DFT results

As$_{2}$O$_{9}$Zr$_{2}$ (space group Cmce) by r2SCAN -> highest phonon frequency ω$_{max}$ 1050 cm^-1, ω$_{LO}$,max at Γ 1050 cm^-1, DOS-weighted average phonon frequency ω$_{av}$ 401 cm^-1, Debye temperature from the mean phonon frequency 769 K, largest phonon band gap 121 cm^-1, zero-point energy 74.5 meV/atom
AsLiNiO$_{4}$ (space group Pnma) by r2SCAN+U -> highest phonon frequency ω$_{max}$ 902 cm^-1, ω$_{LO}$,max at Γ 902 cm^-1, DOS-weighted average phonon frequency ω$_{av}$ 393 cm^-1, Debye temperature from the mean phonon frequency 755 K, largest phonon band gap 198 cm^-1, zero-point energy 73.2 meV/atom
Sr3Al2N4 (space group Pnna) by r2SCAN -> highest phonon frequency ω$_{max}$ 758 cm^-1, ω$_{LO}$,max at Γ 758 cm^-1, DOS-weighted average phonon frequency ω$_{av}$ 342 cm^-1, Debye temperature from the mean phonon frequency 655 K, largest phonon band gap 0 cm^-1, zero-point energy 63.5 meV/atom
Cu$_{2}$FO$_{4}$P (space group C2/c) by r2SCAN -> highest phonon frequency ω$_{max}$ 1139 cm^-1, ω$_{LO}$,max at Γ 1139 cm^-1, DOS-weighted average phonon frequency ω$_{av}$ 419 cm^-1, Debye temperature from the mean phonon frequency 803 K, largest phonon band gap 292 cm^-1, zero-point energy 77.8 meV/atom
Sr$_{3}$RuO$_{6}$ (strontium ruthenium oxide) (space group R$\bar{3}$) by r2SCAN (remark: may be too low, without LO-TO splitting) -> highest phonon frequency ω$_{max}$ 684 cm^-1
barium dititanate (space group Pnma) by r2SCAN -> highest phonon frequency ω$_{max}$ 912 cm^-1, ω$_{LO}$,max at Γ 912 cm^-1, DOS-weighted average phonon frequency ω$_{av}$ 359 cm^-1, Debye temperature from the mean phonon frequency 688 K, largest phonon band gap 21 cm^-1, zero-point energy 66.7 meV/atom
GeO$_{8}$Zr$_{3}$ (space group I$\bar{4}$2m) by r2SCAN -> highest phonon frequency ω$_{max}$ 799 cm^-1, ω$_{LO}$,max at Γ 798 cm^-1, DOS-weighted average phonon frequency ω$_{av}$ 392 cm^-1, Debye temperature from the mean phonon frequency 752 K, largest phonon band gap 7 cm^-1, zero-point energy 72.9 meV/atom
Cu$_{2}$In$_{2}$STe$_{3}$ (space group C2) by r2SCAN+rVV10 -> highest phonon frequency ω$_{max}$ 297 cm^-1, ω$_{LO}$,max at Γ 297 cm^-1, DOS-weighted average phonon frequency ω$_{av}$ 134 cm^-1, Debye temperature from the mean phonon frequency 258 K, largest phonon band gap 87 cm^-1, zero-point energy 25.0 meV/atom
SnSiF6 (space group C2/c) by r2SCAN -> highest phonon frequency ω$_{max}$ 850 cm^-1, ω$_{LO}$,max at Γ 850 cm^-1, DOS-weighted average phonon frequency ω$_{av}$ 336 cm^-1, Debye temperature from the mean phonon frequency 645 K, largest phonon band gap 64 cm^-1, zero-point energy 62.6 meV/atom
Ag3AsO4 (space group C2/c) by r2SCAN -> highest phonon frequency ω$_{max}$ 810 cm^-1, ω$_{LO}$,max at Γ 810 cm^-1, DOS-weighted average phonon frequency ω$_{av}$ 285 cm^-1, Debye temperature from the mean phonon frequency 547 K, largest phonon band gap 266 cm^-1, zero-point energy 53.1 meV/atom
fcc nickel by r2SCAN -> highest phonon frequency ω$_{max}$ 304 cm^-1, DOS-weighted average phonon frequency ω$_{av}$ 212 cm^-1, Debye temperature from the mean phonon frequency 406 K, largest phonon band gap 0 cm^-1, zero-point energy 39.4 meV/atom, c$_{V}$(298 K) 0.388 J g⁻¹ K⁻¹; vs experiment: Debye temperature = 390 K (295 K)
Sr$_{9}$Ni$_{7}$O$_{21}$ (strontium nickel oxide) (space group R$\bar{3}$c) by r2SCAN+U -> highest phonon frequency ω$_{max}$ 696 cm^-1, DOS-weighted average phonon frequency ω$_{av}$ 329 cm^-1, Debye temperature from the mean phonon frequency 631 K, largest phonon band gap 15 cm^-1, zero-point energy 61.1 meV/atom, c$_{V}$(298 K) 0.475 J g⁻¹ K⁻¹
potassium tetrachlorogallate (space group Pnna) by r2SCAN+rVV10 -> highest phonon frequency ω$_{max}$ 397 cm^-1, ω$_{LO}$,max at Γ 397 cm^-1, DOS-weighted average phonon frequency ω$_{av}$ 161 cm^-1, Debye temperature from the mean phonon frequency 309 K, largest phonon band gap 155 cm^-1, zero-point energy 30.0 meV/atom
Mg$_{2}$ZnS$_{3}$ (magnesium zinc sulfide) (space group Cc) by r2SCAN -> highest phonon frequency ω$_{max}$ 418 cm^-1, ω$_{LO}$,max at Γ 418 cm^-1, DOS-weighted average phonon frequency ω$_{av}$ 237 cm^-1, Debye temperature from the mean phonon frequency 455 K, largest phonon band gap 19 cm^-1, zero-point energy 44.1 meV/atom
K2IrCl5·H2O (space group Pnma, no. 62) by r2SCAN -> highest phonon frequency ω$_{max}$ 3457 cm^-1, ω$_{LO}$,max at Γ 3457 cm^-1, DOS-weighted average phonon frequency ω$_{av}$ 456 cm^-1, Debye temperature from the mean phonon frequency 875 K, largest phonon band gap 1757 cm^-1, zero-point energy 84.9 meV/atom
Ac$_{2}$H$_{4}$S$_{2}$Sr (space group I4/mmm) by r2SCAN -> highest phonon frequency ω$_{max}$ 1039 cm^-1, DOS-weighted average phonon frequency ω$_{av}$ 438 cm^-1, Debye temperature from the mean phonon frequency 840 K, largest phonon band gap 213 cm^-1, zero-point energy 81.4 meV/atom, c$_{V}$(298 K) 0.250 J g⁻¹ K⁻¹
Ba3CaF8 (space group I4/mmm) by r2SCAN -> highest phonon frequency ω$_{max}$ 371 cm^-1, ω$_{LO}$,max at Γ 371 cm^-1, DOS-weighted average phonon frequency ω$_{av}$ 195 cm^-1, Debye temperature from the mean phonon frequency 373 K, largest phonon band gap 16 cm^-1, zero-point energy 36.2 meV/atom
potassium tritelluride (space group Pnma) by r2SCAN+rVV10 -> highest phonon frequency ω$_{max}$ 166 cm^-1, ω$_{LO}$,max at Γ 166 cm^-1, DOS-weighted average phonon frequency ω$_{av}$ 90 cm^-1, Debye temperature from the mean phonon frequency 172 K, largest phonon band gap 7 cm^-1, zero-point energy 16.7 meV/atom
AsCoIrO$_{6}$ (space group P$\bar{3}$1c) by r2SCAN+U (remark: may be too low, without LO-TO splitting) -> highest phonon frequency ω$_{max}$ 714 cm^-1
CsCdZnF$_{6}$ (cesium cadmium zinc fluoride) (space group Imma) by r2SCAN (remark: has imaginary modes; may be too low, without LO-TO splitting) -> highest phonon frequency ω$_{max}$ 529 cm^-1
lanthanum pentaphosphate (space group P2$_{1}$/c) by r2SCAN -> highest phonon frequency ω$_{max}$ 1390 cm^-1, ω$_{LO}$,max at Γ 1390 cm^-1, DOS-weighted average phonon frequency ω$_{av}$ 534 cm^-1, Debye temperature from the mean phonon frequency 1025 K, largest phonon band gap 144 cm^-1, zero-point energy 99.4 meV/atom
C$_{12}$H$_{6}$MnN$_{2}$O$_{4}$ (space group C2/c) by r2SCAN+rVV10 -> highest phonon frequency ω$_{max}$ 3209 cm^-1, DOS-weighted average phonon frequency ω$_{av}$ 973 cm^-1, Debye temperature from the mean phonon frequency 1867 K, largest phonon band gap 1520 cm^-1, zero-point energy 181.0 meV/atom, c$_{V}$(298 K) 0.870 J g⁻¹ K⁻¹
Eu(CH$_{3}$ON)$_{2}$(HCO$_{2}$)$_{3}$ (space group C2) by r2SCAN -> highest phonon frequency ω$_{max}$ 3559 cm^-1, ω$_{LO}$,max at Γ 3559 cm^-1, DOS-weighted average phonon frequency ω$_{av}$ 981 cm^-1, Debye temperature from the mean phonon frequency 1883 K, largest phonon band gap 1222 cm^-1, zero-point energy 182.5 meV/atom
CuAuIn$_{2}$Te$_{4}$ (copper gold indium telluride) (space group I$\bar{4}$) by r2SCAN+rVV10 (remark: may be too low, without LO-TO splitting) -> highest phonon frequency ω$_{max}$ 178 cm^-1